Simulation summary

compound  symmetry  case  functional  result
MoCo  R-3m  +0.75% biaxial strain in the (0001) plane  PBE  magnetic moment per atom 0.0 μB per atom
tetragonal Na2TlAlCl6  P4/mmm, No. 123  -  SCAN  calculated band-gap energy 0.0 eV
trigonal Na3BrI2  P-3m1, No. 164  under biaxial strain of +3% in the (0001) plane  PBEsol  volume per atom 31 Å3/atom
LaCr9Si4  I4/mcm  -  PBE  magnetic moment per atom 0.0 μB per atom